Computed values

oxygen vacancy with incorporated hydrogen near the interface between amorphous La₂O₃ and the amorphous SiO₂ beneath it, a-La₂O₃ side of interface 1, d = 1.8 Å by HSE06 (remark: one site in one model; a metastable level; the passivant doesn't stay bonded at the defect; a nearby site is lower; a lower state of another sort isn't counted; includes a wider rearrangement of the stack; an unsure charge correction; this method missed its lab check) => Fermi level above the amorphous La₂O₃ VBM at which charge states +2 and +1 have equal formation energy 1.90 eV